Calculated properties

| compound | case | method | remark | result |
|---|---|---|---|---|
| bare monoclinic ZrO₂(1̄11) substrate | ordered monolayer of the phosphonic acid C12H24F3O3P (R-PO(OH)2 → RPO3H* + H*, R = 12,12,12-trifluorododecyl, H* on a surface anion) | rev-vdW-DF2 | this kind of calculation missed its lab check; at one density or more, a proton has passed between the heads, so the equation gives their average form; at one density or more, protons moved, so the layer isn't quite the equation's product | packing density with the lowest energy per molecule (out of 2.25 and 4.51) 2.25 molecules/nm² |
| clean Ta(110) | ordered monolayer of the phosphonic acid C11H23O3P (R-PO(OH)2 → RPO3H* + ½ H2, R = undec-10-enyl) | r²SCAN+rVV10 on rev-vdW-DF2 geometries | this kind of calculation missed its lab check | packing density with the lowest energy per molecule (out of 3.72, 4.35 and 5.21) 3.72 molecules/nm² |
| bare rutile SnO₂(110) | ordered monolayer of the sulfonic acid C8H18O3S (R-SO3H → RSO3* + H*, R = octyl, H* on a surface anion) | rev-vdW-DF2 | this kind of calculation missed its lab check; sensitive to the slab's thickness; at one density or more, not every molecule is bonded to the surface | packing density with the lowest energy per molecule (out of 2.33, 3.11 and 4.66) 2.33 molecules/nm² |